First-principles data

r2SCAN ΔSCF run on amorphous indium zinc oxide with an atomic In:Zn ratio of 1:5, O atom (neighbours Zn at 1.89 Å (which has 3 O), Zn at 1.95 Å (4 O), Zn at 2.10 Å (5 O), In at 2.19 Å (5 O)), defect-free quenched configuration #6 (remark: not checked against measurements; a learned potential made the glass) finished: XPS chemical shift ΔEb of the O 1s level relative to its mean in the defect-free film = 0.11 eV
HSE06 hybrid DFT run on 3C-SiC (F-43m), C on Si's site next to a vacancy of Si, in its lowest form at each charge (remark: the spin is unsure; not checked against measurements) finished: CTL (0/-1) referenced to the valence band edge, cell volume changed hydrostatically by -1.5% = 1.478 eV, CTL (0/-1) referenced to the valence band edge, cell volume changed hydrostatically by +1.5% = 1.518 eV, charge transition level ε(0/-1) relative to the VBM at -2% biaxial strain in the (001) plane, most favorable defect orientation = 1.416 eV, charge transition level ε(0/-1) relative to the VBM at +2% biaxial strain in the (001) plane, most favorable defect orientation = 1.421 eV, Fermi level above EV at which the stable charge state changes between 0 and -1, for the lowest-energy defect orientation at -1% strain under uniaxial stress along [110] = 1.426 eV, Fermi level above EV at which the stable charge state changes between 0 and -1, for the lowest-energy defect orientation at +1% strain under uniaxial stress along [110] = 1.474 eV
HSE06-D3(BJ)//r2SCAN+rVV10 run on H-Si(100) surface (2×1, 1 H on each dimer atom), etch step H(g) → H (on the site's neighbour Si), with none of the surface's bonds parted, though Si-Si is stretched to 2.9 Å (the first reaction of H• near the C-Si back bond of (*Si)2(*SiH)CH; C in place of the reacting Si atom), lateral cell size: 1.18 nm² (remark: its k-points omit Γ, so the gap may be too wide) finished: theoretical Eg of the thin slab before reaction, surface states included = 2.08 eV, highest occupied level of the slab relative to the vacuum level before reaction = -5.43 eV, E_LUMO (slab, before reaction, vs. vacuum) = -3.35 eV, theoretical energy gap Eg of the thin slab with its surface states after reaction, before product desorption = 0.94 eV
HSE06-D3(BJ)//r2SCAN+rVV10 run on non-crystalline SiO2 bearing 4.1 fluorine atoms per nm², etch step (*O)3SiF + HF(g) + H2O(g) → (*O)2SiF2 + *OH + H2O(g) (HF breaking the Si-O back bond, with H2O as the proton's relay), cleavage of the 1.64 Å bond of the Si initially coordinated by F at 1.56 Å and O at 1.61, 1.62 and 1.64 Å, cell area 1.45 nm² (remark: one edge is a state of the slab's back; one patch of a glass that a learned potential made; one site of one small amorphous model; the surface is metastable, as it has a lower form) finished: vacuum-aligned lowest unoccupied level of the product slab, free of gaseous products = -2.21 eV